{"formula": "adsorbate-free rutile-type TiO2(110)", "case": "etch step *Ti + *OH + HBr(g) → *Ti-Br + H2O(g) (HBr turning OH into H2O; once the site has reacted with 1 HBr), simulation cell with a 1.15 nm² cross-section parallel to the surface", "xc": "ωB97M-V//r2SCAN+rVV10", "remark": "not checked against measurements; a better way to the gas may need less; sensitive to the slab's thickness", "ΔE_des of the gaseous product [eV]": 1.99}
{"formula": "H adatom on Si-terminated tetragonal MoSi2(112) at an initial O coverage of 12.1 nm⁻²", "case": "1.24 nm² of surface per periodic cell", "xc": "r2SCAN+rVV10//rev-vdW-DF2", "remark": "the same calculation in rev-vdW-DF2 missed its lab check on clean surfaces; the surface itself rearranges; the layer has a lower arrangement that the search missed; may include a further rebuilding of the surface", "formation energy w.r.t. H2 gas [eV]": -0.61, "change in adsorption energy relative to the clean surface (positive = weaker binding) [eV]": 0.02}
{"formula": "Ni2NbSn", "sg": "Fm-3m", "case": "r2SCAN structure", "xc": "PBEsol + Boltzmann transport with a constant mean free path", "remark": "the same calculation in r2SCAN missed its lab check; the lattice has imaginary phonons at 295 K in one or more functionals", "n_H(295 K) from the magnitude of the mean Hall coefficient [×10²² cm⁻³]": 1.86, "Hall mobility at 295 K normalized to a 1 nm mean free path [cm²/(V s)]": 3.03}
{"formula": "hexagonal pentatitanium trisilicide", "sg": "P6_3/mcm, No. 193", "case": "Mo diffusion by exchange with a vacancy, Ti-substitutional, in a pair with V_Ti, rich limits at Δμ_i = 0 or zero vacancy formation energy, whichever is reached first, without other compounds", "xc": "PBEsol on r2SCAN geometries", "remark": "the same calculation in r2SCAN missed its lab check; a lower path may be missing; diffusion in real samples may be far faster", "diffusion activation energy at the equilibrium vacancy concentration under Ti-rich conditions [eV]": 6.06, "diffusion activation energy at the equilibrium vacancy concentration under Si-rich conditions [eV]": 4.72}
{"formula": "Si(100)-(2×1) with every dimer capped by one OH and one H, the OH groups aligned on one side of the row", "case": "Al atom (bonded to O and 2 C, and to O of the surface) of intact adsorbed AlMe2(OiPr), adsorbate coverage of 0.85 per nm²", "xc": "HSE06 ΔSCF on r2SCAN+rVV10 geometries", "remark": "its lab check passed, but had no case like this; its calibration, in a metal, may not carry over", "BE(Al 2p3/2) relative to E_vac of the surface prior to adsorption (single-line experimental calibration) [eV]": 77.33}
{"formula": "clean silicon (001) 2×1 surface under an equibiaxial in-plane strain of +1.5%", "case": "reaction Ge (adatom) + Si (top layer) → Ge (top layer) + Si (adatom) (an adatom's exchange into the top layer), cell cross-section 2.44 nm² parallel to the surface", "xc": "rev-vdW-DF2//r2SCAN+rVV10", "remark": "not checked against measurements; a bare dimer is flat rather than buckled in some state; on this stretched face a flat dimer may be lower", "reaction energy, E(products) − E(reactants) [eV]": 0.62}
{"formula": "the gas-phase ion-pair formation e⁻ + WF3Cl3 → WF3Cl2⁺ + Cl⁻ + e⁻", "xc": "CCSD(T)//ωB97X-D3(BJ)", "remark": "not checked against measurements; some of this molecule's thresholds have a large triples correction", "thermodynamic threshold energy at 0 K [eV]": 7.85}
{"formula": "SiH3/NiAl(110) adsorption system with a bare substrate", "case": "coverage 1.08 × 10¹⁴ cm⁻², molecular state", "xc": "vdW-DF2", "remark": "the same calculation in r2SCAN+rVV10 missed its lab check", "adsorption energy (negative if bound) [eV]": -1.69}
{"formula": "tantalum-doped R3m InGaZnO4 with a dopant concentration of 1.4×10²¹ cm⁻³ (11.1% of the gallium sites)", "case": "gallium and zinc occupying different crystal layers, neutral dopant superlattice, r2SCAN cell parameters of the undoped host, SOC excluded", "xc": "r2SCAN", "remark": "not checked against measurements", "Fermi level relative to the conduction band minimum of the undoped host at the same electron concentration with a jellium background [eV]": 1.888}
{"formula": "elementary step COH* + * → CO* + H* on TaSi2(10-12) with Si termination", "xc": "RPBE//rev-vdW-DF2", "remark": "not checked against measurements", "energy change of the surface reaction, each species adsorbed on its own [eV]": -0.92}
{"formula": "am-SiO2 with a surface OH concentration of 4.1 per nm²", "case": "Hf atom (bonded to 4 I, and to 2 O of the surface) of intact adsorbed HfI4, adsorbate coverage of 0.69 per nm²", "xc": "PBEsol ΔSCF on r2SCAN+rVV10 geometries", "remark": "its lab check passed, but had no case like this; one small patch, and a learned potential made the glass; the surface is metastable, as it has a lower form; its calibration, in a metal, may not carry over; less sure for a transition metal in a compound", "BE(Hf 4f7/2) relative to E_vac of the surface prior to adsorption (single-line experimental calibration) [eV]": 21.92}
{"formula": "the gas-phase dissociation RhH(PF3)⁺ → RhH⁺ + PF3", "xc": "ωB97M-V//ωB97X-D3(BJ)", "remark": "not checked against measurements; unsure, as CCSD(T) disagrees", "E_diss at 0 K [eV]": 2.28}
{"formula": "fcc gold", "case": "v_Au", "xc": "PBEsol", "remark": "this method missed its lab check", "ΔE_f at a hydrostatic volume change ΔV/V_0 = -1.5% [meV]": -117, "ΔE_f at a hydrostatic volume change ΔV/V_0 = +1.5% [meV]": 103, "ΔE_f at -2% biaxial strain in the (111) plane [meV]": -117, "ΔE_f at +2% biaxial strain in the (111) plane [meV]": 76, "ΔE^f (σ ∥ [100], ε = -1%) [meV]": -4, "ΔE^f (σ ∥ [100], ε = +1%) [meV]": 5}
{"formula": "bare W(110)", "case": "C atom (in C8H22MoN4; bonded to 3 H and N; one of 5 alike) of reacted Mo(NMe2)4 (split into C8H22MoN4 (on W) and 2 × H (on W)), coverage 0.88 per nm²", "xc": "PBEsol ΔSCF on r2SCAN+rVV10 geometries", "remark": "its lab check passed, but had no case like this; other products may be lower", "C 1s binding energy (referenced to the Fermi level, calibrated to one measured line) [eV]": 285.14}
{"formula": "N vacancy in a TaN(001)/monoclinic HfO2(001)/TaN(001) stack", "case": "at interface 1, in the electrode monolayer next to the oxide, with 5 Ta–defect bonds, 7.5×10¹³ cm⁻²", "xc": "r2SCAN", "remark": "one site in one model; not checked against measurements", "defect formation energy at the electrode Fermi level, referenced to N2 molecules [eV]": 2.80}
{"formula": "the gas-phase dissociative ionization e⁻ + W(iPr)Cl5 → W(iPr)Cl4⁺ + Cl + 2 e⁻", "xc": "r2SCAN-D4//ωB97X-D3(BJ)", "remark": "not checked against measurements; a ground state's spin is unsure", "thermodynamic threshold energy at 0 K [eV]": 9.87}
{"formula": "monoclinic hafnia", "sg": "P2_1/c, No. 14", "case": "Mo_Hf, charge +1, spin 1/2, about C1 symmetry, nucleus: Hf with 7 O at 2.03 to 2.24 Å, 3.29 Å from the atom with the most spin", "xc": "HSE06", "remark": "hardly checked against measurements for such a metal; the isotropic part lacks core polarization", "smallest-magnitude principal value of the ¹⁷⁷Hf hyperfine tensor [MHz]": 8.34, "¹⁷⁷Hf principal hyperfine coupling constant (middle by magnitude) [MHz]": 8.75, "¹⁷⁷Hf HFC principal value A_ii (greatest in magnitude) [MHz]": 10.1}
{"formula": "reaction [VO2(OH)2]⁻ + C2H2O4 ⇌ [VO2(C2O4)(H2O)]⁻ + H2O in aqueous solution", "case": "ligand, in any protonation state: oxalate", "xc": "ωB97M-V/C-PCM//B3LYP-D4 with no outer waters", "remark": "not checked against measurements, and ωB97M-V/SMD's mean absolute error on binding constants is 8.1 log units", "log10(K_eq) at T = 25 °C": 7.9}
{"formula": "[1-10]-tilt symmetric (338) grain boundary in WSi2 (C11b structure)", "xc": "r2SCAN + Landauer transport", "remark": "this method missed its lab check on pure metals' clean boundaries; a lower structure may exist; sensitive to the cell, as the crystal has few channels; may not be converged", "area-normalized resistance [fΩ m²]": 20.4, "electron reflection coefficient R (mean) [%]": 75.6, "Landauer conductance per unit cross-sectional area [×10¹⁵ S/m²]": 0.03706}
{"formula": "Ge(001)-(2×1):H surface, apart from the reacting sites", "case": "reaction C2H2(g) → C2H2* (addition to dangling bonds; one C atom bonds to each site) at the two atoms of one dimer (bare Ge and bare Ge), cell cross-section 2.56 nm² parallel to the surface", "xc": "r2SCAN+rVV10", "d(C–Ge) in the product (shorter of the two new bonds) [Å]": 1.98, "length of the longer of the two newly formed C–Ge bonds in the product [Å]": 1.98}
{"formula": "O2 molecule at an interstitial site in amorphous InGaZnO with an In:Ga:Zn ratio of 10:1:1", "case": "at a void-edge site hosting molecular O2 (S = 1) at q = 0, one O coordinated to In at 2.43 Å and the other to no metal", "xc": "DD-PBE0", "remark": "a learned potential made the glass; not checked against measurements, and a related check on crystals missed; one site in one model", "trap depth E_c − E_t (0/2−) [eV]": 0.66, "trap depth E_c − E_t (0/−) [eV]": 0.83, "trap depth E_c − E_t (−/2−) [eV]": 0.50}
{"formula": "gas-phase DEA channel WO(OH)2 + e⁻ → WO(OH) + OH⁻", "xc": "ωB97M-V//ωB97X-D3(BJ)", "remark": "not checked against measurements", "thermodynamic threshold energy at 0 K [eV]": 3.66}
{"formula": "amorphous In-Ga-Zn oxide (In:Ga:Zn = 4:2:3)", "case": "O atom (neighbours In at 2.12 Å (which has 6 O), In at 2.15 Å (4 O), In at 2.16 Å (5 O), In at 2.27 Å (6 O); 2.86 Å from the defect) at an O vacancy (charge +1; the missing O was bonded to 2 In and 1 Zn; nearest metals In at 2.0 Å, Zn at 2.1 Å, In at 2.2 Å, Ga at 3.5 Å and In at 3.5 Å)", "xc": "HSE06 on r2SCAN geometries", "remark": "not checked against measurements; a learned potential made the glass; it may ionize in a larger cell; this form is never the stable one in HSE06", "¹⁷O Fermi contact term [MHz]": -61.0, "¹⁷O hyperfine principal value (smallest in magnitude) [MHz]": -54.3, "intermediate-magnitude ¹⁷O A-tensor principal component [MHz]": -54.4, "principal value of A(¹⁷O) with the largest magnitude [MHz]": -74.3}
{"formula": "gas-phase abstraction Ir(MeCp)(cod) + CH3 → Ir(cyclo[CH2CH2CHCHCH2CHCHCH])(MeCp) + CH4", "case": "cod: 1,5-cyclooctadiene", "xc": "transition-state theory with Eckart tunneling on PBE0-D3(BJ)//ωB97X-D3(BJ)", "remark": "not checked against measurements", "log10 k_HPL at 100 °C (k in cm³/molecule/s)": -15.6, "log10 k_HPL at 200 °C (k in cm³/molecule/s)": -15.2, "log10 k_HPL at 300 °C (k in cm³/molecule/s)": -14.8, "log10 k_HPL at 400 °C (k in cm³/molecule/s)": -14.6}